First-principles data

crystal, case, theory, remark, C_Q (e²qQ/h) of ¹¹⁵In [MHz], asymmetry ηQ of the quadrupole coupling tensor
amorphous In2O3, "In atom (bonded to 6 O; 2.71 Å from the defect) at interstitial H (charge +1; as a hydroxyl; nearest metals In at 2.7 Å, In at 2.7 Å, In at 2.8 Å, In at 3.1 Å and In at 3.3 Å)", r²SCAN, "such values missed their lab check, which had only other elements; a learned potential made the glass; includes a lasting rearrangement of the glass", -117, 0.71